Simulation summary

With ωB97M(2) with measured sublimation enthalpies and rev-vdW-DF2's formation energy of the solid, we obtain for the reaction TiBr4(g) + 2 SiHCl3(g) + 2 H2(g) → TiSi(s) + SiCl4(g) + 4 HBr(g) + 2 HCl(g) (remark: the same calculation in ωB97M-V missed its lab check) a ΔH<sub>r</sub> at 298 K of 4.29 eV.